Simulation summary

optB88-vdW//rev-vdW-DF2 run on RuH(PF3)4 on Al/Ru-terminated RuAl(110) (remark: the same calculation in rev-vdW-DF2 missed its lab check) finished: ΔE_form (ref. Ru(s), HF(g), PH3(g), H2(g)) = -10.87 eV
DFT (PBEsol) run on diffusion of the pair of substitutional Ti and a vacancy on Al sites along the Σ3 (112)[1-10] symmetric tilt grain boundary in CsCl-type IrAl (remark: not checked against measurements) finished: migration barrier E_m, [1-10] direction = 2.82 eV, migration barrier E_m, [11-1] direction = 3.74 eV, migration barrier along the easiest direction, referenced to bulk = -0.77 eV, migration barrier in the easiest direction minus the bulk's, plus the segregation energy = -0.75 eV
r2SCAN meta-GGA run on elemental ruthenium (P63/mmc, no. 194), periodically ordered alloy containing 1 Cu_Ru per 16 Ru lattice sites, electrically neutral P-6m2 cell of Ru15Cu, tensile test along [0001], fully relaxed apart from the imposed strain (remark: run without spin, though a magnetic state lies lower at the highest stress) finished: true tensile stress at 12.5% strain = 33.0 GPa, true tensile stress at 15% strain = 32.6 GPa, true tensile stress at 17.5% strain = 32.1 GPa
r²SCAN+rVV10 run on hydrogenated amorphous silicon carbonitride (a-SiCN:H, 21 at.% H, Si46N32C26H28 cell), reaction Si-H + HBr → Si-Br + H2 of one molecule with one Si-H bond, lowest located in a site search for this bond type (remark: this method missed its lab check on reaction energies; the glass is a bond-switching model; this glass's gap and easiest reactions may be those of defects) finished: reaction energy (relative to the gas-phase molecule and pristine glass, by-product in the gas phase, negative if exothermic) = -1.18 eV
optB88-vdW//rev-vdW-DF2 run on elementary step Co(CH2CHCH2)(CO)2* → Co(CH2CHCH2)(CO)* + CO* on CoSi2(110) with mixed Co/Si termination (remark: the same calculation in rev-vdW-DF2 missed its lab check; the saddle is mainly another motion than the bond's breaking) finished: activation energy (E_a) relative to the adsorbed reactant state = 0.55 eV
r²SCAN+rVV10 run on OH-terminated a-SiO2, 4.1 OH/nm², etch step (*O)2Si(OH)2 + HF(g) + NH3(g) → (*O)SiF(OH)2 + *OH + NH3(g) (HF breaking the Si-O back bond, with NH3 as the proton's relay), four-coordinate silicon site, initial bond distances to oxygen 1.60, 1.63, 1.64 and 1.64 Å, 1.45 nm² cell (remark: a proton is already shared or passed in the adsorbed state; one patch of a glass that a learned potential made; one site of one small amorphous model; the surface is metastable, as it has a lower form) finished: zero-point correction to the joint adsorption energy of both molecules before they react = 0.16 eV
r²SCAN + one-dimensional multiphonon theory with HSE06 coupling run on wurtzite aluminium nitride (P63mc, no. 186), Pt incorporated on the Al sublattice, total magnetic moment 2 μB for q = +1 and 3 μB for q = 0 (remark: depends on where the coupling is taken; such values missed their lab check badly, and real capture can be far faster) finished: hole capture cross section by direct multiphonon emission at 300 K for the defect in charge state 0 = 4e-15 cm²
r²SCAN+rVV10 run on a 5-atom Sb cluster on Rh(111), unreacted with the surface (remark: this method missed its lab check; the program warned about an electronic state; the slab's magnetism may be an artefact) finished: E(heaped or upright) − E(flat-lying) = 3.24 eV